First-principles data

UReB4 [P-6]
functional: DFT-r2SCAN
calculated band gap: 0.00 eV

K₈Zn₁₁GeS₁₆ [C2]
functional: DFT-HSE06
calculated band gap: 2.93 eV